Calculations on CH3CHCH2(ads) → CH2CHCH2(ads) + H(ads) on the Ir(111) surface with harmonic transition-state theory on rev-vdW-DF2 (remark: this method missed its lab check on barriers) yield a log10 k_f(200 °C) in s⁻¹ of 8.1, a log10 k_f(300 °C) in s⁻¹ of 8.9, a log10 k_f(400 °C) in s⁻¹ of 9.5, a log10 of the reverse reaction rate per site in s⁻¹ at unit coverages and 300 °C of 4.6 and a log10 of the reactive sticking coefficient at 300 °C of 0.0.